1. molybdenum (space group Im-3m), freestanding 0.94-nm-diameter nanowire oriented along the [111] direction, 12 atoms per repeat: PBEsol on rescaled r²SCAN geometries (remark: functionals differ widely on its moments) max. site magnetic moment 0.00 μB
2. hydroxylated α-Al2O3(0001), with 15.3 bridging OH per nm², Hf atom (in C12H30HfN3; bonded to 3 N, and to 3 O of the surface) of the adsorbed product of the step O-H* + Hf(NEt2)4 → O-Hf(NEt2)3* + HNEt2, coverage 0.73 per nm²: HSE06 ΔSCF on r²SCAN+rVV10 geometries (remark: not checked against measurements; the product may have lower forms; less sure for a transition metal in a compound) core-level Hf 4f7/2 binding-energy shift (relative to Hf bonded to 4 N in gaseous Hf(NEt2)4) -0.59 eV